r²SCAN+rVV10 run on Pd/o-Hf₀.₅Zr₀.₅O₂/Pd stack in short circuit ((001)-oriented Pca2_1 film, (110)-oriented metal), 8 cation planes thick, ordered alloy, fcc Pd strained to fit the film, abrupt single-domain model, polarization counted from cubic fluorite, polarized from bottom to top, with one O moved from the film's outermost layer into the electrode at the bottom interface, one per 79 Å², neutral cell, planes counted from the interface that the polarization points away from (remark: not checked against measurements; an electrode reconstructed; the defect may be spread over several sites) finished: average cation Bader charge in cation layer 1 = 2.57 e, average cation Bader charge in cation layer 2 = 2.66 e, average cation Bader charge in cation layer 3 = 2.67 e, average cation Bader charge in cation layer 4 = 2.67 e, average cation Bader charge in cation layer 5 = 2.67 e, average cation Bader charge in cation layer 6 = 2.67 e
r²SCAN+rVV10 run on clean GaN(000-1)-2×2 with Ga adatoms, neutral Sc atom on Ga's site, 1.05 nm² cell (remark: this method missed its lab check) finished: energy of segregation from the sixth atomic layer into an adatom's place, negative when favourable = -1.67 eV, ΔE_seg(L6→L2), negative for favourable segregation = -1.34 eV, ΔE(6→4), negative when favorable = -0.05 eV
harmonic transition-state theory on RPBE//rev-vdW-DF2 run on the reaction CH3CH2OH* → CH3CHOH* + H* on Ru(0001) precovered with 5.9 Cl per nm², 1.02 nm² cell (remark: any barrier to entering the layer is left out) finished: log10 of the unblocked reaction probability per gas-surface encounter at 300 °C (no blocking by the layer) = -13.5
RPBE//rev-vdW-DF2 run on NiSi(010) surface step SiF₃I(ad) → SiF₂I(ad) + F(ad) (Ni/Si-terminated, cell edges b < a < c) (remark: the path may rise further; only an estimate, as no saddle converged; the reactant is unbound in this method, so this means little) finished: forward activation barrier from the adsorbed reactant = 0.47 eV
r²SCAN with semicore states run on a-In–Ga–Zn–O with cation ratio In:Ga:Zn = 3:2:1, In atom (bonded to 6 O at 2.12 to 2.22 Å), defect-free, quenched sample 6 (remark: such values missed their lab check, which had only other elements; a learned potential made the glass) finished: nuclear quadrupole interaction constant C_Q(¹¹⁵In) = -98 MHz
RPBE on r²SCAN geometries run on Ni₂Al₃ in P3̄m1, trigonal, indium diffusion by exchange with a vacancy, on Al's site, paired with a vacancy of Al, rich limits set by the pure elements or spontaneous vacancies, ignoring other compounds (remark: the same calculation in r2SCAN missed its lab check; an upper bound; diffusion in real samples may be far faster) finished: Ni-rich activation energy for diffusion via equilibrium vacancies = 2.41 eV, Al-rich activation energy for diffusion via equilibrium vacancies = 3.40 eV
r²SCAN ΔSCF run on c-indium oxide, gallium-nitrogen pair (Ga_In–N_O), charge +1, on the In site with 6 O at 2.13 to 2.23 Å, atom: N with 1 O at 1.56 Å, 1 Ga at 1.92 Å and 2 In at 2.36 to 2.38 Å, part of the defect (remark: such values missed their lab check) finished: N 1s core-level binding energy shift relative to substitutional N on the O site in charge state -1 = 3.04 eV, N 1s BE shift due to initial-state effects, relative to the N-on-O defect at q = -1 = 2.74 eV, core-hole screening contribution to the N 1s binding-energy shift with respect to substitutional N_O with charge -1 = 0.30 eV
r2SCAN run on a Si dangling bond (backed by three C) with added S near the interface of SiO2 on the polar faces of 4H-SiC, 0.8 Å into the 4H-SiC from interface 1, the Si face, (0001), of 4H-SiC against SiO2 (remark: one site in one model; the site was built around H, so may be tight; a lower structure may be missing; the passivant also bonds to other atoms; not checked against measurements) finished: passivation reaction energy (negative if exothermic) exchanging atoms with orthorhombic S8 (Fermi level at mid-gap of 4H-SiC) = -0.12 eV, passivation reaction energy (negative if exothermic) from H2S, releasing H2 (Fermi level at mid-gap of 4H-SiC) = 0.16 eV
RPBE at r²SCAN's lattice run on HZO (HfZrO₄) in Pc, monoclinic, silicon-vacancy pair (Si_Hf–V_Hf), polar orthorhombic phase, Hf and Zr in alternate (001) planes, charge -4, C1 symmetry, local vibrational mode: the 3rd highest of 3, mainly a stretch of O-Si (remark: its lab check passed, but had no case like this; may lie within the host's longitudinal optical band) finished: harmonic vibrational wavenumber = 799 cm⁻¹
rev-vdW-DF2 run on Ni(CH₂CHCH₂)₂ on NiSi₂(111) with Si termination and an H precoverage of 7.8 per nm², 1.15 nm² cell (remark: the layer rearranges into a higher form than its reference, and a lower one may exist) finished: shortest interfacial Ni–Si bond, adsorbate Ni to surface Si = 2.29 Å, shortest Ni(adsorbate)–Ni(surface) bond length = 2.61 Å, shortest interfacial C–Si bond, adsorbate C to surface Si = 1.93 Å, longest Ni-C bond length in the adsorbate = 2.21 Å, maximum C–C bond distance in the adsorbate = 1.50 Å
r²SCAN ΔSCF on r²SCAN+rVV10 geometries run on a-SiO₂ capped with 2.1 trimethylsiloxy and 2.1 OH groups per nm², Hf atom (bonded to 4 F, and to 2 O of the surface) of intact adsorbed HfF4, coverage 0.69 per nm² (remark: its lab check passed, but had no case like this; one small patch, and a learned potential made the glass; the surface is metastable, as it has a lower form; its calibration, in a metal, may not carry over; less sure for a transition metal in a compound) finished: Hf 4f7/2 BE (vs. E_vac of the adsorbate-free surface, one-point calibration to experiment) = 22.53 eV
r²SCAN+rVV10//rev-vdW-DF2 run on conversion of one Mo(PF₃)₆(g) with 18 CH₃CH(CH₃)OH(g) to Mo(s), releasing 18 CH₃C(CH₃)O(g), 6 PH₃(g) and 18 HF(g) (remark: this method missed its lab check, putting depositions too far uphill) finished: reaction Gibbs energy at 400 °C with all gaseous species at partial pressures of 1 bar = -0.77 eV